ordered Sc0.25In0.75N in Pm-3m by r2SCAN => shear modulus (Hill average) 114.6 GPa, Young's modulus (Hill average) 286.7 GPa, energy of mixing from InN and ScN in the Fm-3m structure 46.27 meV/atom, Poisson's ratio (Hill average) 0.251, longitudinal speed of sound in a polycrystal 6.802 km/s, transverse speed of sound in a polycrystal 3.921 km/s
ordered Ta1.5Nb0.5O5 in Pm, N_O defect (site 8 of 10), 5% N by PBE => lattice constant a 3.920 Å, lattice constant b 3.860 Å, lattice constant c 13.19 Å, mean distance from the doped site to its 2 nearest neighbours 1.950 Å, change in volume per atom 0.397 %
BiSbP2O8 in Pm by LDA (remark: doubtful) => electron effective mass 0.90 electron masses
ordered Cd0.5Zn0.5Se0.5Te0.5(11-20) slab in P3m1, 8.5 Å film by PBEsol => surface energy 0.15 J/m²
FeRbS2 in C2/c by PBEsol => shortest distance between two atoms 2.130 Å
CrCuS2(11-20) slab in R3m, 5.2 Å film by PBEsol => surface energy 0.78 J/m²
Ga2InAs3(100) slab in Imm2, 6.1 Å film by LDA => ionization energy 5.16 eV
HfO2 in P42/nmc, (100) surface, 19.7 Å film by r²SCAN+D3(BJ)-ATM => ionization energy 5.87 eV